{"compound": "amorphous Al-P-O (cation ratio Al:P = 80:20)", "method": "r2SCAN+rVV10", "remark": "a learned potential made the glass", "Cahill-Pohl minimum thermal conductivity at 300 K [W m⁻¹ K⁻¹]": 1.3, "Cahill minimum lattice thermal conductivity κ_min at high temperature [W m⁻¹ K⁻¹]": 1.6, "longitudinal acoustic velocity [km s⁻¹]": 7.07, "transverse sound velocity [km s⁻¹]": 3.84}
{"compound": "amorphous (Al₀.₆₈Lu₀.₃₂)₂O₃", "method": "r2SCAN+rVV10", "remark": "a learned potential made the glass", "Cahill-Pohl minimum thermal conductivity at 300 K [W m⁻¹ K⁻¹]": 1.1, "Cahill minimum lattice thermal conductivity κ_min at high temperature [W m⁻¹ K⁻¹]": 1.3, "longitudinal acoustic velocity [km s⁻¹]": 5.65, "transverse sound velocity [km s⁻¹]": 3.08}